Calculations on Sc5HfN6 (C2/m) with GGA-PBEsol yield a bulk elastic modulus of 225 GPa. With r2SCAN meta-GGA, we obtain for Ti substituting for Hf in HfCuGe2 (P4/nmm) (1 in 8) an a of 3.756 Å, a c of 9.066 Å, a mean dopant–neighbour distance over the 12 closest atoms of 2.862 Å and a ΔV/V (per-atom volumes) of -0.890 %.